Compound	Symmetry	System	Theory	Remark	Result
HfO2	Pca2_1	hydrogen interstitial defect (H_{i}), net spin moment: 1 μB for charge 0, 0 μB for charge -1, metastable defect configuration for charge 0	HSE06	one charge is never the lowest (negative U); from an extrapolated curve; such barriers missed their lab check, and real ones can be far lower	classical activation energy for electron capture at charge 0, from the CC diagram 0.08 eV
Si	-	substitutional nitrogen (NSi), spin-polarized, total moment 0 μB at charge state +1 and 1 μB at charge state 0	r2SCAN	the carrier changes its orbital on the way; from an extrapolated curve; such barriers missed their lab check, and real ones can be far lower	classical hole capture barrier at charge 0 from the configuration coordinate diagram 0.10 eV; non-radiative hole-capture barrier by Marcus theory, starting from charge state 0 0.02 eV
GaN	-	substitutional palladium impurity at the gallium site (PdGa), spin-polarized, total moment 2 μB at charge state +1 and 3 μB at charge state 0	DD-r²SCAN	from an extrapolated curve; such barriers missed their lab check, and real ones can be far lower	classical hole capture barrier at charge 0 from the configuration coordinate diagram 0.04 eV
4H-SiC	-	phosphorus–hydrogen complex (P_{Si}–H_{i}), hexagonal Si site, spin moment 1 μB in charge state +1 and 0 μB in charge state 0, metastable in charge state 0	HSE06	one charge is never the lowest (negative U); from an extrapolated curve; such barriers missed their lab check, and real ones can be far lower	classical activation energy for electron capture at charge +1, from the CC diagram 1.07 eV
InGaZnO4	P2/m	N on O's site, with its cations ordered, on the O site with 2 Ga + 2 Zn neighbours at a mean 1.99 Å, net spin 2 μB at charge +3 and 1 μB at charge +2	HISS	one charge is never the lowest (negative U); the spin is unsure; an unsure charge correction; such barriers missed their lab check, and real ones can be far lower	classical activation energy for electron capture at charge +3, from the CC diagram 0.07 eV; activation barrier for capture of an electron at charge +3, Marcus model 0.10 eV; classical hole capture barrier at charge +2 from the configuration coordinate diagram 0.00 eV; non-radiative hole-capture barrier by Marcus theory, starting from charge state +2 0.00 eV
beta-Ga2O3	C2/m	Cu on Ga's site, on the Ga site with 6 O neighbours at a mean 2.00 Å, net spin 2 μB at charge 0 and 1 μB at charge -1	r2SCAN	from an extrapolated curve; such barriers missed their lab check, and real ones can be far lower	classical activation energy for electron capture at charge 0, from the CC diagram 0.03 eV
ordered Hf0.5Zr0.5O2	Pc	substitutional magnesium impurity at the hafnium site (MgHf), spin-polarized, total moment 0 μB at charge state 0 and 1 μB at charge state -1	DD-r²SCAN	the same atoms are lower as another defect; one charge is never the lowest (negative U); one vibration describes it poorly; from an extrapolated curve; such barriers missed their lab check, and real ones can be far lower	classical activation energy for electron capture at charge 0, from the CC diagram 0.00 eV; activation barrier for capture of an electron at charge 0, Marcus model 0.03 eV
alpha-Al2O3	R-3c	vacant oxygen site (VO), spin-polarized, total moment 0 μB at charge state +2 and 1 μB at charge state +1	HISS	from an extrapolated curve; such barriers missed their lab check, and real ones can be far lower	classical activation energy for electron capture at charge +2, from the CC diagram 2.29 eV
monoclinic ZrO2	P21/c	Ru on Zr's site, net spin 2 μB at charge +2 and 3 μB at charge +1	r2SCAN	the spin is unsure; a lower electronic state was found; the carrier changes its orbital on the way; the host also self-traps holes; from an extrapolated curve; such barriers missed their lab check, and real ones can be far lower	classical hole capture barrier at charge +1 from the configuration coordinate diagram 0.22 eV; non-radiative hole-capture barrier by Marcus theory, starting from charge state +1 0.22 eV
α-quartz SiO2	-	carbon–hydrogen complex (C_{O}–H_{i}), spin-polarized, total moment 1 μB at charge state 0 and 0 μB at charge state -1	r2SCAN	such barriers missed their lab check, and real ones can be far lower	classical activation energy for electron capture at charge 0, from the CC diagram 0.31 eV; activation barrier for capture of an electron at charge 0, Marcus model 0.28 eV; non-radiative hole-capture barrier by Marcus theory, starting from charge state -1 2.19 eV
β-Si3N4	P63/m	Cd on Si's site, net spin 1 μB at charge -1 and 0 μB at charge -2	HISS	from an extrapolated curve; such barriers missed their lab check, and real ones can be far lower	classical hole capture barrier at charge -2 from the configuration coordinate diagram 0.43 eV